Computed values

Compound  Symmetry  Case  Theory  Remark  Isotropic hyperfine constant a of ⁵⁵Mn [MHz]  Axial hyperfine constant b(⁵⁵Mn) (A∥ = A_iso + 2b) [MHz]
anatase TiO2  I41/amd  Mn on Ti's site, charge 0, spin 3/2, about D2d symmetry, nucleus: Mn with 6 O at 1.89 to 1.90 Å, part of the defect and with the most spin  r²SCAN on HSE06 geometries  transition-metal guests' couplings missed their lab check; the orbital term is left out, and may be large  -113  0.26
hexagonal gallium nitride  -  Li-Mn pair (Li_Ga–Mn_Ga), charge -2, spin 2, about Cs symmetry, nucleus: Mn with 4 N at 1.85 to 2.04 Å, part of the defect and with the most spin  PBEsol on HSE06 geometries  transition-metal guests' couplings missed their lab check; the orbital term is left out, and may be large  -87.0  -19.6
diamond-cubic germanium  Fd-3m  Mn on a lattice site, at the measured lattice, charge -1, spin 2, about Cs symmetry, nucleus: Mn with 4 Ge at 2.46 to 2.50 Å, part of the defect and with the most spin  DD-PBE0 on HSE06 geometries  transition-metal guests' couplings missed their lab check; the orbital term is left out, and may be large  -37.7  -8.11